Calculated properties

K2NiF4-type Ca2GeO4, +1.5% (100) biaxial strain
functional: DFT (LDA)
calculated Eg (direct): 3.535 eV